Computed values

compound; case; method; remark; non-dissociative adsorption energy (negative if bound) [eV]
amorphous SiO2 with 4.1 OH per nm²; "tetrakis(tert-butoxo)hafnium adsorbed on a full inhibitor layer of bis(dimethylamino)dimethylsilane (bound by SiMe2(NMe2)2 + H* → SiC4H12N* + C2H7N; 2.1 per nm²), less one molecule per cell,, 1.45 nm² cell"; ωB97M-V//r2SCAN+rVV10; "not checked against measurements; crowded by its periodic images; one patch of a glass that a learned potential made; the reference layer relaxed to a lower form; the slab has a lower form"; -1.25
amorphous Si₃N₄ surface with 4.3 NH₂ nm⁻² and 4.3 NH nm⁻²; trimethoxy(propyl)silane adsorbed, 1.16 nm² surface unit cell; optB88-vdW//r2SCAN+rVV10; "not checked against measurements; one patch of a glass that a learned potential made; the slab has a lower form"; -1.10
Pt (111), bare; "MoCl5 adsorbed on a full inhibitor layer of bis(dimethylamino)dimethylsilane (bound by SiMe2(NMe2)2 → SiC6H17N2* + ½ H2; 1.2 per nm²), less one molecule per cell,, 1.67 nm² surface unit cell"; r2SCAN+rVV10; not checked against measurements; -3.62
Al₂O₃ (amorphous, 7.2 OH/nm²) with the adsorbate from O-H* + Ru(PhEt)(Et-chd) → O-Ru(PhEt)(Et-chd·H)*; H2 adsorbed, 1.11 nm² surface unit cell; optB88-vdW//r2SCAN+rVV10; "not checked against measurements; one patch of a glass that a learned potential made; the slab has a lower form"; -0.15
amorphous HfO2 with 6.7 OH per nm²; HfI4 adsorbed, 1.19 nm² cell; ωB97M-V//r2SCAN+rVV10; "not checked against measurements; one patch of a glass that a learned potential made"; -3.24
TiN(111) terminated by a full O overlayer where the next N plane would sit, with one H per three O; Hf(NO3)4 adsorbed, 0.93 nm² surface unit cell; rev-vdW-DF2//r2SCAN+rVV10; "not checked against measurements; includes a rearrangement of the surface"; -1.50
bare Ru(0001); "RuO4 adsorbed on a full inhibitor layer of hexanethiol (bound by HexSH → C6H13S* + ½ H2; 5.7 per nm²), less one molecule per cell,, 1.57 nm² cell"; optB88-vdW//r2SCAN+rVV10; not checked against measurements; -3.74
bare Mo(110); "tetrakis(dimethylamido)hafnium adsorbed on a full inhibitor layer of butanethiol (bound by BuSH → C4H9S* + ½ H2; 5.9 per nm²), less one molecule per cell,, 1.54 nm² cell"; r2SCAN+rVV10; not checked against measurements; -0.57
Cu (111), bare; "RuO4 adsorbed on a full inhibitor layer of pivalic acid (bound by tBuCOOH → C5H9O2* + ½ H2; 3.4 per nm²), less one molecule per cell,, 1.48 nm² surface unit cell"; rev-vdW-DF2//r2SCAN+rVV10; "not checked against measurements; the inhibitors move aside, over an unknown barrier"; -3.04
W (110), bare; "bis(cyclopentadienyl)dimethylhafnium adsorbed on a full inhibitor layer of 3-hexyne (bound by hexyne → C6H9* + ½ H2; 3.4 per nm²), 1.48 nm² surface unit cell"; rev-vdW-DF2//r2SCAN+rVV10; not checked against measurements; -0.52